DFT results

zinc-blende ZnSe [F-43m], substitutional manganese impurity at the zinc site, Δμ_i = 0 for all elements, relative to the elemental phases by r²SCAN with HSE06 band edges (remark: not checked against measurements) → formation energy (E_F = E_g/2) -0.21 eV, preferred defect charge q with the electron chemical potential at mid-gap 0.00 e
cubic niobium carbide [Fm-3m], silver diffusion via vacancies, Nb-site substitutional–vacancy pair, vacancy also on the Nb site by r2SCAN meta-GGA (remark: this method missed its lab check; an upper bound) → Q at fixed vacancy concentration 3.44 eV
sapphire (alumina), complex of a substitutional yttrium impurity at the aluminum site and a substitutional gallium impurity at the aluminum site, charge -1, spin 1/2, about C1 symmetry, nucleus: O with 3 Al at 1.84 to 1.94 Å and 1 Ga at 1.94 Å, 1.94 Å from the atom with the most spin by HSE06 hybrid DFT (remark: this charge is never the stable one) → PAW-sphere p spin population of the atom 0.054 electrons
monoclinic hafnium oxide, complex of a substitutional silicon impurity at the hafnium site and a substitutional niobium impurity at the hafnium site, charge -2, spin 1/2, about C1 symmetry, nucleus: O with 1 Si at 1.68 Å and 2 Hf at 2.11 to 2.19 Å, 4.43 Å from the atom with the most spin by PBEsol on HSE06 geometries (remark: may be spin-contaminated) → a_iso(¹⁷O) 57.8 MHz, axial component of the ¹⁷O hyperfine tensor, (A∥ − A_iso)/2 7.72 MHz, e²qQ/h for ¹⁷O -3.06 MHz, spin density integrated over the atom's Voronoi cell -0.049 electrons
reaction TiCpCl2* → TiCl2* + (Cp)* on Si/Ti-terminated Ti5Si3(0001) by r²SCAN+rVV10//rev-vdW-DF2 (remark: the same calculation in rev-vdW-DF2 missed its lab check; run without spin, with rev-vdW-DF2's change with spin added; the program warned about an electronic state; an adsorbate's ring lies on the surface, and has nearly left its metal) → activation energy (E_a) relative to the adsorbed reactant state 0.69 eV
bare Pt(111), O atom (in C6H5CoO; bonded to C) of the adsorbed product of the step CoCp(CO)2 → Co(C5H5)(CO)* + CO*, coverage 0.94 per nm² by PBEsol ΔSCF on r²SCAN+rVV10 geometries (remark: its lab check passed, but had no case like this; not fully relaxed in its magnetic state; the product may have lower forms) → O 1s core-level binding energy (CLBE, Fermi-level reference, aligned to one measured peak) 531.15 eV
amorphous InGaZnO₄ with a low mass density of 4.75 g cm⁻³, In atom (neighbours O at 2.09, 2.17, 2.19, 2.34, 2.36 and 2.40 Å; nearest metal Ga at 3.00 Å; 5.04 Å from the defect) at an O vacancy holding one H (charge 0; as H on metal; the missing O was bonded to 2 In and 1 Zn; nearest metals In at 2.1 Å, Zn at 2.2 Å, In at 2.4 Å, Ga at 3.1 Å and Ga at 3.8 Å) by LAK on r²SCAN geometries (remark: not checked against measurements; a learned potential made the glass; it may ionize in a larger cell; the isotropic part lacks core polarization; this form is never the stable one in HSE06) → a_iso(¹¹⁵In) 326 MHz, principal value of A(¹¹⁵In) with the smallest magnitude 319 MHz, middle eigenvalue of the In-115 hyperfine matrix (ordered by magnitude) 320 MHz, principal value of A(¹¹⁵In) with the largest magnitude 339 MHz
trigonal tantalum hemicarbide [P-3m1], boron diffusing interstitially, highest-D direction, (001) in-plane by r²SCAN+rVV10 + harmonic transition-state theory on rescaled r²SCAN geometries and vibrations (remark: not checked against measurements; one saddle of the network is mostly a move of host atoms, with an assumed prefactor; a lower path may have been missed) → common logarithm of the diffusion constant in m² s⁻¹ at 100 °C -56.6, common logarithm of the diffusion constant in m² s⁻¹ at 400 °C -34.0, common logarithm of the diffusion constant in m² s⁻¹ at 800 °C -23.5, diffusion activation energy Q (from the slope of the Arrhenius plot at 400 °C) 3.76 eV, common logarithm of the diffusion frequency factor D₀ in m²/s at 400 °C -5.9
amorphous Ga2O3, O atom (bonded to 3 Ga; 3.44 Å from the defect) at an O vacancy holding one H (charge -1; as H on metal; the missing O was bonded to 3 Ga; nearest metals Ga at 1.7 Å, Ga at 1.9 Å, Ga at 2.1 Å, Ga at 3.1 Å and Ga at 3.3 Å) by r2SCAN meta-GGA (remark: not checked against measurements; a learned potential made the glass; metals trap two of the electrons; includes a lasting rearrangement of the glass; without the cell's charged background, about 0.2 eV higher per unit of positive charge; with the core hole its sign may differ) → initial-state chemical shift of the O 1s binding energy from its mean in the defect-free film 0.24 eV, O 1s binding energy shift in the initial-state approximation, relative to the same atom without the defect 0.01 eV
GaN(0001)–Al₂SiO₅ interface structure, Ga atom (bonded to 3 N at 1.98 to 2.00 Å; 0.0 Å from the defect's centre; 0.8 Å into the GaN from the interface at the Ga face (0001) of GaN) at a Ga dangling bond (backed by three N) (charge 0; spin moment 1 μB; 0.8 Å into the GaN from the interface at the Ga face (0001) of GaN) in a stack by HSE06 ΔSCF (remark: atoms' shifts narrowly missed their lab check; one small model of the interface; the mean of any spin-split line) → Ga 2p binding energy shift with respect to the same atom without the defect 0.04 eV
orthorhombic disilicon dinitride oxide [Cmc2₁], substitutional germanium impurity at the silicon site, spin-polarized, total moment 0 μB at charge state 0 and 1 μB at charge state -1 by DD-r²SCAN (remark: one charge is never the lowest (negative U)) → transition level ε(0/−) measured from the VBM 6.99 eV, transition level ε(0/−) measured down from the CBM 1.05 eV
Sn substituting for Ti at the (131) twin boundary in C54 TiSi2, substituting for Ti 1.0 Å from the boundary plane, one solute atom per 0.73 nm², with a the shortest axis and c the longest by r2SCAN meta-GGA (remark: not checked against measurements) → impurity segregation energy with respect to a substitutional lattice site in bulk TiSi₂ (negative if bound) -0.48 eV
tetragonal tungsten disilicide [I4/mmm], vanadium diffusion via vacancies, W-substitutional, in a pair with V_W, rich limits at Δμ_i = 0 or zero vacancy formation energy, whichever is reached first, without other compounds by r2SCAN meta-GGA (remark: this method missed its lab check; may not be converged with the cell's size; an upper bound; diffusion in real samples may be far faster) → activation energy of diffusion with equilibrium vacancies, W-rich 10.28 eV, activation energy of diffusion with equilibrium vacancies, Si-rich 9.35 eV
zinc-blende cadmium telluride [F-43m], substitutional ruthenium impurity at the cadmium site, total magnetic moment 1 μB for q = +1 and 2 μB for q = 0, metastable configuration at q = 0 by r²SCAN + one-dimensional multiphonon theory with HSE06 coupling (remark: the carrier changes its orbital on the way; from an extrapolated curve; such values missed their lab check badly, and real capture can be far faster) → hole-capture cross section of the 0 charge state at 300 K, direct multiphonon process 5.9e-16 cm²
clean anatase TiO₂(101) surface, surface Ti atom (bonded to 5 O, and to F of the adsorbate; 0.4 Å below the adsorbate-free surface's top heavy atom; one of 2 alike) beside reacted XeF2 (split into Xe (with no bond to the surface) and 2 × F (on Ti)), adsorption density 0.86 nm⁻² by r²SCAN on r²SCAN+rVV10 geometries (remark: other products may be lower; less sure, as electrons probably drifted into a level that the hole pulls down) → net Bader charge of the core-ionized titanium atom, core-hole charge included 2.16 e
wurtzite gallium nitride [P6₃mc], complex of the beryllium interstitial and a substitutional beryllium impurity at the gallium site, charge +1, Cs symmetry, local vibrational mode: the 2nd highest of 10 by r2SCAN meta-GGA → harmonic ¹⁴N → ¹⁵N isotope shift for an N atom 1.68 Å from the defect Be atom -8.6 cm⁻¹
bixbyite In2O3 [Ia-3], C on O's site next to interstitial H, charge 0, spin 1/2, about C1 symmetry, nucleus: O with 4 In at 2.15 to 2.24 Å, 2.94 Å from the atom with the most spin by HSE06 hybrid DFT (remark: this charge is never the stable one) → PAW-sphere p spin population of the atom 0.075 electrons
(101) surface of α-cristobalite SiO₂ with 4.9 Q³ silanols/nm², band of the torsion of OH bonded to Si (one mode per cell) at the reacting site after the step O-SiMe3* + HfCl4 → O-HfCl3* + SiMe3Cl (earlier: SiMe3(NMe2) binds at O-H and loses NMe2 as HNMe2), computational cell 1.6 nm² in area by r²SCAN+rVV10 (remark: not checked against measurements; the product may have lower forms) → IR band intensity per simulation cell (electric field along the surface normal) 3.5 km/mol
wurtzite zinc oxide, complex of a substitutional lithium impurity at the zinc site and a substitutional copper impurity at the zinc site, charge 0, spin 1, about Cs symmetry, nucleus: Cu with 4 O at 1.85 to 1.92 Å, part of the defect and with the most spin by r²SCAN on HSE06 geometries → spin density integrated over the atom's Voronoi cell 0.902 electrons
p(2×1)-O/Mo(110) (0.5 ML, threefold hollow), Hf atom (bonded to 4 N, and to 2 O of the surface) of intact adsorbed Hf(NEtMe)4, adsorption density 0.55 nm⁻² by r²SCAN+rVV10 (remark: at best metastable, as a reacted form is lower) → minimum Hf–N bond length 2.06 Å, maximum bond distance r_max(Hf–N) 2.32 Å, distance from Hf to the nearest surface O atom 2.22 Å, d_max(Hf–O) to the surface 2.29 Å, height relative to the topmost heavy atom of the surface before adsorption 1.9 Å
CH adsorbed on (110)-oriented, Al/Co-terminated CoAl after predeposition of 14.3 Al atoms per nm², slab area 0.91 × 10⁻¹⁴ cm² per cell by rev-vdW-DF2 (remark: this method missed its lab check on clean surfaces; the surface itself rearranges) → E_f (vs. CH₄(g), H₂(g)) 0.81 eV, weakening of adsorption relative to the clean surface (positive if weaker) -0.07 eV
La-substituted polar orthorhombic HfO₂ with La on 6.25% of cation sites and 1.56% of the O sites vacant to compensate it, (001) thin film, in-plane biaxial strain -1%, one Hf₃₀La₂O₆₃ quasirandom supercell, homogeneous ferroelectric switching with the path passing through the tetragonal polymorph by r²SCAN+rVV10 (remark: this method missed its lab check; the tetragonal structure is distorted; real films switch at far lower fields) → intrinsic coercive field for forward switching, from the steepest slope of the energy path 20.8 MV/cm, intrinsic coercive field for backward switching, from the steepest slope of the energy path 8.9 MV/cm
bare Ta(110) surface, O atom (bonded to C, and to 3 Ta of the surface; one of 4 alike) of intact adsorbed Mo(CO)6, adsorption density 0.81 nm⁻² by RPBE ΔSCF on r²SCAN+rVV10 geometries (remark: not checked against measurements) → core-level shift (CLS) of O 1s, after addition of the surface's pre-adsorption work function, with respect to O bound to C in the free hexacarbonylmolybdenum(0) molecule -2.70 eV
non-crystalline In–Ga–Zn oxide with [In]:[Ga]:[Zn] = 1:3:2, Zn atom (bonded to 4 O; 2.59 Å from the defect) at interstitial H (charge +1; as a hydroxyl; nearest metals Zn at 2.4 Å, In at 2.5 Å, Zn at 2.6 Å, Ga at 2.8 Å and Zn at 3.5 Å) by r2SCAN meta-GGA (remark: not checked against measurements; a learned potential made the glass; without the cell's charged background, about 0.2 eV higher per unit of positive charge; with the core hole its sign may differ) → initial-state chemical shift of the Zn 1s binding energy from its mean in the defect-free film -0.06 eV, Zn 1s binding energy shift in the initial-state approximation, relative to the same atom without the defect 0.35 eV